Calculated properties

Q: What does PBEsol+D3 give for a neutral In vacancy in AlAsInP [R3m, no. 160] (28-atom cell) (remark: doubtful: the moment doesn't fit the electron count, so bands are partly filled on this k-mesh)?
A: The calculated widest gap near the Fermi level is 0.383 eV and the calculated gap between filled and empty levels is 0.000 eV.

Task: estimate the PBEsol result for a Rb-on-Ba substitution in BaSrNiWO6 [F-43m, No. 216] (1/4 substitution).
Answer: calculated widest gap near the Fermi level 0.577 eV and calculated gap between filled and empty levels 0.000 eV

Task: estimate the PBE result for Cd$_{5}$S$_{3}$Se$_{2}$ [R3m, no. 160].
Answer: calculated widest gap near the Fermi level 0.571 eV and calculated gap between filled and empty levels 0.571 eV

Q: What does SCAN give for a neutral Sn vacancy (site 1 of 2) in GeO$_{8}$SiSn$_{2}$ [Cmm2, no. 35] (24-atom cell)?
A: The calculated widest gap near the Fermi level is 2.501 eV and the calculated gap between filled and empty levels is 0.000 eV.